Simulation summary

Calculations on AlNi4Y2Ge3 (P-4m2) with r²SCAN yield an electron occupation of the 4d subshell per yttrium atom of 2.1, a centroid of the occupied Y 4d PDOS (E_F = 0) of -2.67 eV, an electron occupation of the 3d subshell per nickel atom of 8.9, a centroid of the occupied Ni 3d PDOS (E_F = 0) of -2.10 eV, an electron occupation of the 3p subshell per aluminum atom of 2.3 and a centroid of the occupied Al 3p PDOS (E_F = 0) of -3.60 eV.